First-principles data

- Mg3 S1 Se2 (Immm, No. 71): r2SCAN shifted to the HSE06 gap refractive index at long wavelengths 2.36, electronic permittivity 5.56, refractive index at 589 nm 2.46, birefringence at long wavelengths 0.001, birefringence at 589 nm 0.002, Abbe number 19
- Co1 Ge2 Ir1 Li2 Ti2 (P-4m2, No. 115): r2SCAN shifted to the HSE06 gap refractive index at long wavelengths 4.12, electronic permittivity 17.0, refractive index at 589 nm 5.67, birefringence at long wavelengths 0.033, birefringence at 589 nm 0.009, onset of direct absorption at 1 per μm 2.05 eV
- LiBiP2O7 (P21): r2SCAN shifted to the HSE06 gap + spin-orbit coupling refractive index at long wavelengths 1.78, electronic permittivity 3.15, refractive index at 589 nm 1.81, birefringence at long wavelengths 0.051, birefringence at 589 nm 0.054, Abbe number 32
- KMgScCl6 (P-31c): r2SCAN+rVV10 shifted to the HSE06 gap refractive index at long wavelengths 1.68, electronic permittivity 2.81, refractive index at 589 nm 1.70, birefringence at long wavelengths 0.014, birefringence at 589 nm 0.016, Abbe number 38
- Nd2 O3 (Ia-3, No. 206): r2SCAN shifted to the HSE06 gap (remark: 4f levels left out) refractive index at long wavelengths 1.95, electronic permittivity 3.79, refractive index at 589 nm 1.98, Abbe number 37, onset of direct absorption at 1 per μm 5.19 eV, theoretical onset above band gap 0.07 eV; vs experiment: refractive index 1.92 (cubic, at 589 nm)
- C4H12Cl3CuN2 (C2/c, No. 15): r2SCAN+rVV10 shifted to the HSE06 gap refractive index at long wavelengths 1.68, electronic permittivity 2.83, refractive index at 589 nm 1.70, birefringence at long wavelengths 0.051, birefringence at 589 nm 0.055, Abbe number 49
- F5 Ni1 Pd1 (P-1, No. 2): r2SCAN+U shifted to the HSE06 gap refractive index at long wavelengths 1.95, electronic permittivity 3.80, refractive index at 589 nm 2.18, birefringence at long wavelengths 0.605, birefringence at 589 nm 1.061, onset of direct absorption at 1 per μm 2.89 eV
- Na2Cd3Br8 (C2/m): r2SCAN+rVV10 shifted to the HSE06 gap refractive index at long wavelengths 1.89, electronic permittivity 3.57, refractive index at 589 nm 1.94, birefringence at long wavelengths 0.017, birefringence at 589 nm 0.019, Abbe number 26
- Br6 Cs1 Np1 V1 (P312, No. 149): r2SCAN+U+rVV10 shifted to the HSE06 gap refractive index at long wavelengths 1.71, electronic permittivity 2.91, refractive index at 589 nm 1.73, birefringence at long wavelengths 0.037, birefringence at 589 nm 0.044, Abbe number 35
- Cd2 Cs2 Sn1 Te4 (C2/m, No. 12): r2SCAN+rVV10 shifted to the HSE06 gap refractive index at long wavelengths 2.75, electronic permittivity 7.56, refractive index at 589 nm 3.22, birefringence at long wavelengths 0.159, birefringence at 589 nm 0.368, onset of direct absorption at 1 per μm 1.95 eV
- NaAg2AsO4 (I-42m): r2SCAN shifted to the HSE06 gap refractive index at long wavelengths 1.86, electronic permittivity 3.47, refractive index at 589 nm 1.96, birefringence at long wavelengths 0.040, birefringence at 589 nm 0.016, onset of direct absorption at 1 per μm 2.30 eV
- Ge1 La3 Ni1 S7 (P1, No. 1): r2SCAN shifted to the HSE06 gap refractive index at long wavelengths 2.43, electronic permittivity 5.89, refractive index at 589 nm 2.59, birefringence at long wavelengths 0.035, birefringence at 589 nm 0.088, onset of direct absorption at 1 per μm 2.28 eV